Computed values

Formula; Space group; Case; Method; Remark; Result
gas-phase oxygen atom transfer (OAT) reaction of RhCl3 with N2O forming RhOCl3 and N2; -; -; ωB97X-D3(BJ); -; "N–O bond length (reacting bond, second reactant) 1.18 Å; Mayer bond order of the reacting N-O bond in the second reactant 1.74; N Hirshfeld charge (reaction site, second reactant) 0.22 e"
product complex of the gas-phase oxygen transfer Rh(acac) + N2O → RhO(acac) + N2; -; "triplet; acac: acetylacetonate"; ωB97X-D3(BJ); -; "length of the N–O bond that is cleaved in the reaction 2.68 Å; N-O Mayer bond order (bond broken by the reaction) 0.00; distance between the Rh and O atoms that become bonded in the reaction 1.73 Å; Mayer bond index of the Rh-O bond that the reaction creates 1.66"
the product complex of the gas-phase oxygen transfer RhCp + N2O → RhOCp + N2; -; triplet; ωB97X-D3(BJ); -; "length of the N–O bond that is cleaved in the reaction 2.71 Å; N-O Mayer bond order (bond broken by the reaction) 0.00; distance between the Rh and O atoms that become bonded in the reaction 1.79 Å; Mayer bond index of the Rh-O bond that the reaction creates 1.30"
reactant complex of the gas-phase oxygen transfer Ir(acac) + N2O → IrO(acac) + N2; -; "singlet; acac: acetylacetonate"; ωB97X-D3(BJ); -; "length of the N–O bond that is cleaved in the reaction 1.19 Å; N-O Mayer bond order (bond broken by the reaction) 1.79; distance between the Ir and O atoms that become bonded in the reaction 4.24 Å; Mayer bond index of the Ir-O bond that the reaction creates 0.07"
reactant complex of the gas-phase oxygen transfer Co(CO)3 + N2O → CoO(CO)3 + N2; -; doublet; ωB97X-D3(BJ); spin-contaminated; "length of the N–O bond that is cleaved in the reaction 1.18 Å; N-O Mayer bond order (bond broken by the reaction) 1.87; distance between the Co and O atoms that become bonded in the reaction 4.28 Å; Mayer bond index of the Co-O bond that the reaction creates 0.00"
gaseous H2NO⁺; -; singlet, cation of: aminoxyl radical; ωB97X-D3(BJ); -; "r(N-O) 1.165 Å; N–H interatomic distance (central atom to ligand) 1.045 Å; H–N–H valence angle 120 degrees; H–N–O valence angle 120 degrees"
gaseous F3NO⁻; -; doublet, anion of: trifluoramine oxide; ωB97X-D3(BJ); -; "r(N-O) 1.126 Å; length of the shortest bond between central N and ligand F 1.746 Å; maximum N–F distance (central atom to ligand) 1.759 Å; F-N-F bond angle (min.) 108 degrees; largest ∠F–N–F 109 degrees; F–N–O valence angle 110 degrees"
the reactant complex of the gas-phase oxygen transfer Ir(MeCp) + N2O → IrO(MeCp) + N2; -; triplet; ωB97X-D3(BJ); -; "length of the N–O bond that is cleaved in the reaction 1.21 Å; N-O Mayer bond order (bond broken by the reaction) 1.68; distance between the Ir and O atoms that become bonded in the reaction 4.09 Å; Mayer bond index of the Ir-O bond that the reaction creates 0.08"
gaseous FNO⁻; -; doublet, much stretched, anion of: nitrosyl fluoride; ωB97X-D3(BJ); -; "r(N-O) 1.174 Å; r(N-F) 1.955 Å; F–N–O valence angle 107 degrees"
gaseous NOI⁻; -; doublet, in loosely held pieces, anion of: iodooxonitrogen; ωB97X-D3(BJ); -; "r(N-O) 1.148 Å; r(N-I) 3.367 Å; I–N–O valence angle 106 degrees"
gaseous H2NO⁻; -; singlet, anion of: aminoxyl radical; ωB97X-D3(BJ); -; "r(N-O) 1.425 Å; N–H interatomic distance (central atom to ligand) 1.029 Å; H–N–H valence angle 102 degrees; H–N–O valence angle 107 degrees"
gaseous N(OH)⁻; -; doublet, anion of: hydroxonitrogen; ωB97X-D3(BJ); "more diffuse functions might bind the anion more; the ion is at best metastable"; r(N-O) 1.441 Å
Al (aluminium); No. 225; pair of nitrogen and oxygen interstitials, 108-site supercell; DFT-r2SCAN; -; distance between the nitrogen and oxygen atoms in the most energetically favorable arrangement found 2.75 Å
the transition state of the gas-phase oxygen transfer Ru(C2H5)Cp(CO) + N2O → RuO(C2H5)Cp(CO) + N2; -; triplet path, step 1 of 2; ωB97X-D3(BJ); -; "length of the N–O bond that is cleaved in the reaction 1.24 Å; N-O Mayer bond order (bond broken by the reaction) 1.34; distance between the Ru and O atoms that become bonded in the reaction 2.27 Å; Mayer bond index of the Ru-O bond that the reaction creates 0.27"
reactant complex of the gas-phase oxygen transfer RhCl(CO)2 + N2O → RhOCl(CO)2 + N2; -; singlet; ωB97X-D3(BJ); -; "length of the N–O bond that is cleaved in the reaction 1.17 Å; N-O Mayer bond order (bond broken by the reaction) 1.88; distance between the Rh and O atoms that become bonded in the reaction 4.35 Å; Mayer bond index of the Rh-O bond that the reaction creates 0.00"
the reactant complex of the gas-phase oxygen transfer Ir(C2H4)Cp + N2O → IrO(C2H4)Cp + N2; -; singlet; ωB97X-D3(BJ); -; "length of the N–O bond that is cleaved in the reaction 1.19 Å; N-O Mayer bond order (bond broken by the reaction) 1.81; distance between the Ir and O atoms that become bonded in the reaction 4.30 Å; Mayer bond index of the Ir-O bond that the reaction creates 0.04"
gaseous ClNO; -; name: nitrosyl chloride; ωB97X-D3(BJ); -; "r(N-O) 1.131 Å; r(N-Cl) 1.928 Å; Cl–N–O valence angle 113 degrees"
gaseous F3NO; -; name: trifluoramine oxide; ωB97X-D3(BJ); -; "r(N-O) 1.156 Å; N–F interatomic distance (central atom to ligand) 1.415 Å; F–N–F valence angle 101 degrees; F–N–O valence angle 117 degrees"
transition state of the gas-phase oxygen transfer Ru(C6H6) + N2O → RuO(C6H6) + N2; -; singlet path; ωB97X-D3(BJ); -; "N···O separation in the bond undergoing cleavage 1.24 Å; Mayer bond order of the breaking N–O bond 1.55; r(Ru–O) for the bond being formed 3.23 Å; Mayer bond order between the bond-forming Ru and O atoms 0.15"
transition state of the gas-phase oxygen transfer Ru(PhEt) + N2O → RuO(PhEt) + N2; -; "singlet path; PhEt: ethylbenzene"; ωB97X-D3(BJ); -; "N···O separation in the bond undergoing cleavage 1.24 Å; Mayer bond order of the breaking N–O bond 1.55; r(Ru–O) for the bond being formed 3.24 Å; Mayer bond order between the bond-forming Ru and O atoms 0.15"